According to r2SCAN, a neutral N monovacancy (V_N) in TiN [P6_3/mmc] (48-atom cell) has a N(E) within ~0.4 eV of E_F of 0.365 states/eV per atom.
At the PBEsol level, a neutral Co antisite on the Si site (Co_Si) (next to 3 Co, 6 Si and 1 Ti) in TiCoNiSi6 [P3m1] (36-atom cell) shows a N(E) within ~0.4 eV of E_F of 0.406 states/eV per atom.
At the GFN1-xTB (tight binding) level, a Sb dopant on a W site (Sb_W) in NbWS2Se2 [P-6m2] (25% Sb) (remark: doubtful: it relaxed to a cell whose proportions differ from the given one's by over 8%) shows a N(E) within ~0.4 eV of E_F of 0.696 states/eV per atom.
According to r2SCAN+rVV10, a neutral Mo vacancy in NbMoS4 [P-6m2] (24-atom cell) has a N(E) within ~0.4 eV of E_F of 0.677 states/eV per atom.
According to LAK, TiAl2 [Cmmm] has a N(E) within ~0.4 eV of E_F of 0.431 states/eV per atom.
At the LDA level, Au substituting for Cu in theta-Al2Cu [I4/mcm] (1 in 8) shows a N(E) within ~0.4 eV of E_F of 0.341 states/eV per atom.
At the vdW-DF-C09 level, a neutral Ti vacancy in HfTiSi2 [P21/m] (32-atom cell) shows a N(E) within ~0.4 eV of E_F of 0.438 states/eV per atom.
At the PBEsol level, IrRu [R-3m] shows a N(E) within ~0.4 eV of E_F of 0.918 states/eV per atom.
According to r2SCAN+D4, an In dopant on a Li site (In_Li) in beta-LiAl [Fd-3m] (1 in 16) has a N(E) within ~0.4 eV of E_F of 0.182 states/eV per atom.
According to PBE, Sb substituting for Si in AlTaCSi [R3m] (1 in 7) has a N(E) within ~0.4 eV of E_F of 0.285 states/eV per atom.
At the vdW-DF-C09 level, a C dopant on a N site (C_N) (site 2 of 5) in Ga6N5P [P3m1] (1 in 15) shows a N(E) within ~0.4 eV of E_F of 0.038 states/eV per atom.
According to LDA, Ti5Al2C3 [R-3m] has a N(E) within ~0.4 eV of E_F of 0.361 states/eV per atom.
At the PBE level, Au2Tl3Ga [Fmm2] shows a N(E) within ~0.4 eV of E_F of 0.417 states/eV per atom.
According to PBE, Na2CuTiS4 [P-6m2] has a N(E) within ~0.4 eV of E_F of 0.532 states/eV per atom.
According to r2SCAN, an As dopant on a Si site (As_Si) (5-fold site) in CaIn2Si2 [P2] (1 in 12) has a N(E) within ~0.4 eV of E_F of 0.160 states/eV per atom.
At the PBEsol level, Ti3CoNi4Si4 [Pm] shows a N(E) within ~0.4 eV of E_F of 0.735 states/eV per atom.
At the r2SCAN level, a N dopant on a C site (N_C) (site 4 of 4) in Si5C4Ge [Cm] (8.33% N) shows a N(E) within ~0.4 eV of E_F of 0.121 states/eV per atom.
According to rSCAN, a neutral S monovacancy (V_S) (next to 5 Ga and 1 Sb) in Ga3SbS4 [I4/mmm] (32-atom cell) has a N(E) within ~0.4 eV of E_F of 0.225 states/eV per atom.
At the revPBE level, a neutral Ti monovacancy (V_Ti) (10-fold site) in ZrTi3Si8 [C222] (36-atom cell) shows a N(E) within ~0.4 eV of E_F of 0.405 states/eV per atom.
At the PBE level, a neutral H interstitial defect (H_i) in orthorhombic PtSi (32-atom cell) shows a N(E) within ~0.4 eV of E_F of 0.268 states/eV per atom.
At the PBE level, a neutral Ni monovacancy (V_Ni) in bunsenite (NiO) (32-atom cell) (remark: doubtful) shows a N(E) within ~0.4 eV of E_F of 0.928 states/eV per atom, a total spin magnetic moment of the cell of 0.088 Bohr magnetons, a largest local magnetic moment (spin contribution) of 0.118 Bohr magnetons and a near-E_F spin polarization of -5.46 %.
According to PBEsol, BiSb3 [Fm-3m] (remark: doubtful) has a N(E) within ~0.4 eV of E_F of 0.620 states/eV per atom.
According to r2SCAN, VTaC2 [R-3m] has a N(E) within ~0.4 eV of E_F of 0.418 states/eV per atom.
According to PBE, TaW2MoS8 [Pmm2] has a N(E) within ~0.4 eV of E_F of 0.208 states/eV per atom.